Computed values

crystal & symmetry & method & result \\
\hline
Sr$_{13}$Al$_{6}$Si$_{8}$O & C2/m & r²SCAN & formation energy -0.7 eV/atom \\
Ga2Al4O8(O2) & Pnnm & r²SCAN & electron mass (along b) 1.1 m_e; electron mass (along c) 1.5 m_e; electron mass (along a) 2.1 m_e \\
Sr$_{2}$Ni$_{3}$CuSi$_{2}$ & P3m1 & r²SCAN & width of hyperbolic range 0.68 eV; mean interband ε2 from 800 to 2500 nm 12 \\
Sc$_{2}$MgZrN & P4/mmm & r²SCAN & bulk modulus 109 GPa \\
La$_{2}$Pd$_{3}$Zn$_{4}$Al & P-4m2 & r²SCAN & permittivity at 633 nm (ε1) -8.9; permittivity at 633 nm (ε2) 12 \\
Ca$_{2}$MnPd$_{3}$Ge$_{4}$ & P-4m2 & r²SCAN & net magnetic moment 0.3 μB/atom \\
RbLaTe$_{2}$O$_{8}$ & C2/c & r²SCAN & electron mass (at 10° from the normal to the ab plane) 0.51 m_e; electron mass (along b) 0.77 m_e; electron mass (at 10° from a) 0.80 m_e \\
AgAsSe$_{2}$ & P3m1 & r2SCAN+rVV10 & energy above hull 120 meV/atom; cohesive energy 2.93 eV/atom; density 5.33 g/cm³ \\
FrY(CO$_{3}$)$_{2}$ & C2/c & r²SCAN & volume 15 Å³/atom \\
Ti$_{6}$CrBi$_{2}$ & P-62m & r²SCAN & field gradient Vzz (Cr) 7.50 ×10²¹ V/m²; field gradient's asymmetry (Cr) 0.02; quadrupole coupling size (Cr) 27.2 MHz; highest NQR line (Cr) 13.6 MHz; field gradient Vzz (Bi) 18.1 ×10²¹ V/m²; field gradient's asymmetry (Bi) 0.16 \\
CoNi$_{4}$Rh$_{2}$Ir & P2/m & r²SCAN & sizes of spin moments (with spin-orbit coupling, Co) 1.99 μB; sizes of spin moments (with spin-orbit coupling, Rh) 0.60 μB; sizes of spin moments (with spin-orbit coupling, Ir) 0.60 μB; net spin moment (with spin-orbit coupling) 7.05 μB per formula unit \\
NiPdPt & Cmcm & r²SCAN & colour CIELAB (L*) 86; colour CIELAB (a*) 1; colour CIELAB (b*) 3; colour CIELAB (C*) 3 \\